{"formula": "monoclinic Y6AlGaN8 (yttrium aluminum gallium nitride)", "sg": "C2/m", "xc": "DFT-PBE", "remark": "doubtful", "conduction-band effective mass [mₑ]": 0.28}
{"formula": "hexagonal K4PCl", "sg": "P-6m2", "xc": "DFT-PBEsol", "crystallographic density D_x [g/cm³]": 2.040, "average distance from each atom to its closest neighbor [Å]": 3.161, "a [Å]": 5.430, "first-shell ⟨d⟩ at the K site [Å]": 3.516}
{"formula": "ScGa3O6", "sg": "Cm", "xc": "DFT-PBEsol", "a [Å]": 12.54, "b-axis lattice constant [Å]": 3.109, "lattice constant c [Å]": 5.885, "crystallographic density D_x [g/cm³]": 5.205, "average distance from each atom to its closest neighbor [Å]": 1.879, "lattice parameter β (conventional cell) [degrees]": 103.2}
{"formula": "trigonal ZnCd5S3Se3", "sg": "P3m1", "case": "+0.5% biaxial strain in the (0001) plane", "xc": "DFT-r2SCAN", "calculated VBM–CBM gap [eV]": 1.16}
{"formula": "orthorhombic nickel trialuminide (NiAl3)", "sg": "Cmmm", "xc": "DFT-r2SCAN", "remark": "doubtful", "Fermi velocity averaged over the Fermi surface [10⁵ m/s]": 6.628}
{"formula": "Cu2InAlSe4", "sg": "I-4", "case": "+3% uniaxial strain along [100], other dimensions held", "xc": "DFT-PBEsol", "remark": "doubtful: the gap is so narrow that the bands may be inverted", "conduction-band effective mass [mₑ]": 0.05}
{"formula": "Cs2WBr3I3", "sg": "R3m", "xc": "LAK", "DOS near E_F (about ±0.2 eV) [states/eV per atom]": 1.185}
{"formula": "rhombohedral Ga4In3P2As5", "sg": "R3m", "xc": "DFT-r2SCAN", "formation energy per atom [eV/atom]": -0.40}
{"formula": "tetragonal Sr3HfTi2O9 (strontium hafnium titanium oxide)", "sg": "P4/mmm", "case": "+1.2% uniaxial strain along [001]", "xc": "r²SCAN+rVV10", "conduction-band effective mass [mₑ]": 0.67}
{"formula": "trigonal LiSbTe2", "sg": "P-3m1", "case": "-3% uniaxial strain along [0001], other dimensions held", "xc": "DFT-PBEsol", "lowest zone-center optical phonon frequency (negative if imaginary) [cm^-1]": 72.42}
{"formula": "Pb2AsVO6", "sg": "Amm2", "case": "on the lattice of Pb2SbVO6", "xc": "HSEsol", "calculated VBM–CBM gap [eV]": 0.00}
{"formula": "rhombohedral Mg3Zn2O5 (magnesium zinc oxide)", "sg": "R-3m", "case": "-1.5% biaxial strain in the (0001) plane", "xc": "DFT-PBE", "calculated VBM–CBM gap [eV]": 2.32}
{"formula": "Ti3VO8", "sg": "P-4m2", "xc": "LAK", "largest on-site spin moment [Bohr magnetons]": 1.053}
{"formula": "SbFeO3", "sg": "R3m", "case": "+0.75% uniaxial strain along [0001]", "xc": "r²SCAN+rVV10", "conduction-band effective mass [mₑ]": 2.78}
{"formula": "Fe5Rh4Ni", "sg": "P4/m", "xc": "DFT-PBEsol", "DOS near E_F (about ±0.2 eV) [states/eV per atom]": 1.157, "spin polarization ratio near the Fermi energy [%]": -79.34, "largest on-site spin moment [Bohr magnetons]": 3.195}
{"formula": "orthorhombic W2MoVS8 (tungsten molybdenum vanadium sulfide)", "sg": "Pmm2", "case": "+2% uniaxial strain along [001], other dimensions held", "xc": "PBE+D3(BJ)", "average distance from each atom to its closest neighbor [Å]": 2.383, "minimum distance from Mo to its nearest neighbors [Å]": 2.392, "longest Mo bond length in the first coordination shell [Å]": 2.401}
{"formula": "titanium trichloride (TiCl3)", "case": "two-dimensional (2D) nanosheet", "xc": "r²SCAN+rVV10", "remark": "doubtful: it includes the strain energy of another functional's geometry", "formation energy per atom [eV/atom]": -1.92}
{"formula": "tetragonal iron diantimonide (FeSb2)", "sg": "I4/mcm", "case": "-0.5% uniaxial strain along [001]", "xc": "DFT-PBEsol", "magnetization M [μB/atom]": 0.00}
{"formula": "rhombohedral Hf4TiN5 (hafnium titanium nitride)", "sg": "R-3m", "xc": "SevenNet-l3i5 (machine-learned potential)", "formation energy per atom [eV/atom]": -1.77}
{"formula": "β-tridymite SiO2", "sg": "P63/mmc", "case": "+1.6% uniaxial strain along [0001], other dimensions held", "xc": "DFT-PBEsol", "ΔE vs. the undeformed cell [meV/atom]": 3.200, "uniaxial stress (+ tensile, − compressive) [GPa]": 4.026}
{"formula": "hexagonal Ir2Si (iridium silicide)", "sg": "P63/mmc", "case": "on the lattice of Ni2Si", "xc": "DFT-r2SCAN", "average distance from each atom to its closest neighbor [Å]": 2.311, "first-shell ⟨d⟩ at the Ir site [Å]": 2.499}
{"formula": "rhombohedral ZrWC2 (zirconium tungsten carbide)", "sg": "R-3m", "xc": "SCAN", "remark": "doubtful: it includes the strain energy of another functional's geometry", "formation energy per atom [eV/atom]": -0.45}
{"formula": "monoclinic SnGeSi2O8", "sg": "Pm", "case": "at 7.5 GPa", "xc": "DFT-PBE", "a [Å]": 4.348, "b-axis lattice constant [Å]": 2.869, "lattice constant c [Å]": 8.889, "crystallographic density D_x [g/cm³]": 5.623, "average distance from each atom to its closest neighbor [Å]": 1.831, "minimum distance from Ge to its nearest neighbors [Å]": 1.870}
{"formula": "VSSe", "case": "two-dimensional (2D) nanosheet", "xc": "DFT-PBEsol", "magnetization M [μB/atom]": 0.26}